| Crystal | Space group | System | Functional | Maximum PF/τ at room temperature [×10¹⁰ W/(m K² s)] | Maximum PF/τ at 600 K [×10¹⁰ W/(m K² s)] | Maximum PF/τ at 900 K [×10¹⁰ W/(m K² s)] |
|---|---|---|---|---|---|---|
| BiLaO3 | R-3 | conduction electrons | HSE06 with spin–orbit coupling | 11 | 25 | 35 |